DFT results

compound, space group, case, functional, remark, result, measured
Ba2ZnO3 (barium zinc oxide), C2/c, "Ca_Ba (site 1 of 2), 1 of 8 replaced", DD-PBE0, -, calculated largest energy gap near the Fermi level 5.075 eV; calculated E_gap (HOMO-LUMO) 5.075 eV, -
In4GaTe4Se, Imm2, -, BEEF-vdW, doubtful: it includes the strain energy of another functional's geometry, formation energy from the elements -0.3 eV atom⁻¹, -
Cu2CdSnS4 (CCdTS), C2, -, DFT (LDA), -, calculated electronic band gap 0.0 eV, "Cu2CdSnS4 (tetragonal, I-42m): band gap 1.39 eV"
KZnP, P63/mmc, "Se substituting for P, 1 in 8", DFT-r2SCAN, -, cell length a 4.080 Å; c 10.23 Å; mean distance between the dopant and its 3 nearest neighbours 2.527 Å; change in average atomic volume 1.809 %, -
Ta-Mo compound TaMo8, I4/mmm, "(100) slab, 9.4-Å-thick slab", EAM (force field), -, surface energy 2.4 J/m2, -
Hf6CuTe2 (hafnium copper telluride), -, "thin film exposing the (10-10) face, ~13 Å thick, indexed on the ordered crystal's axes, outermost Hf replaced by Zr", DFT-PBEsol, -, mean nearest-neighbour distance 2.765 Å; vertical distance between the top and bottom atoms 11.23 Å; distance from a substituent to the closest unsubstituted atom of the slab 2.860 Å, -
MgCd6ZnSe8 (magnesium cadmium zinc selenide), P-42m, "Sb_Se (next to 3 Cd and 1 Mg), 1 of 16 replaced", r2SCAN+D4, -, calculated E_gap (HOMO-LUMO) 0.000 eV, -
Pd-Cu-In compound Pd3CuIn2, P4/mmm, "(110) slab, 4.6-Å-thick slab", DFT-r2SCAN, -, average DOS within approximately ±0.2 eV of the Fermi level 0.434 states/eV per atom, -
HfGe2BiO8(100), I-4m2, 6.8-Å-thick slab, HSEsol, doubtful, E_vac − EF 7.3 eV, -
Cu-Al compound Cu5Al2, R-3m, "(0001) slab, 14.3-Å-thick slab", r2SCAN+rVV10, doubtful: it includes the strain energy of another functional's geometry, surface energy 1.9 J/m2, -
Cu2AgTaSSe3, Cm, -, DFT-PBEsol, -, static k value 7, -
Ca2SnSe4, Pbam, "(010) surface, 17.5 Å film", HSEsol, -, calculated electronic band gap 1.1 eV, -
LaAgOSe, P4/nmm, "(101) surface, 11.2 Å film", TASK, -, EA 0.6 eV, -
CuFeCoGe2 (copper iron cobalt germanide), Pmma, -, DFT-PBEsol, -, V/N 12 Å3/atom, -
MgH4O2Br2, C2/m, "neutral Ar_i, 27 atoms per supercell", DFT-HSE06, -, calculated largest energy gap near the Fermi level 5.940 eV; calculated E_gap (HOMO-LUMO) 5.940 eV, -
BaRh2F12 (barium rhodium fluoride), P-1, "neutral V_F (site 5 of 6), 30 atoms per supercell", HSE06+D3(BJ), -, calculated E_gap (HOMO-LUMO) 0.971 eV; net spin magnetic moment per cell 7 μ_B; largest single-site spin moment (m_max) 1.128 μ_B, -